PtCu2, (001) film, ~11 Å thick, outermost Cu replaced by Ni / GGA-PBEsol / net moment: 0.12 μB/atom
MnFePd3Ni3 [P4mm] / r²SCAN / net moment: 1.27 μB/atom
LaFeSi3 (100) surface [I4mm], 4.1 Å thick / r²SCAN / net moment: 0.56 μB/atom
Fe2CoPt [I-4m2], (100) surface, 5.4 Å film / HISS (remark: doubtful: the cells may be in different spin or electronic states, so their differences needn't come from the stated change) / net moment: 2.29 μB/atom
TaMnNi6 [P4/mmm] / GGA-PBEsol / net moment: 0.54 μB/atom
Rh8Co (110) surface [I4/mmm], 11.3 Å thick / GGA-PBEsol (remark: not the ground state) / net moment: 0.22 μB/atom
VIrCoAl (110) surface [F-43m], 8.3 Å thick / r²SCAN (remark: doubtful) / net moment: 0.11 μB/atom
RhCo2Ni [P3m1], (11-20) surface, 3.8 Å film / GGA-PBEsol / net moment: 1.32 μB/atom
CaCuCl4 [I4/mcm] / HSE / net moment: 0.17 μB/atom
Nb4VSn2 (10-11) surface [R-3m], 8.0 Å thick / DFT-LDA / net moment: 0.04 μB/atom
Rh2CoRu5Ni4 [Cm] / HSEsol / net moment: 0.91 μB/atom
AgP2VS6 [P2/c] / r2SCAN+D3(BJ) (remark: not the ground state) / net moment: 0.20 μB/atom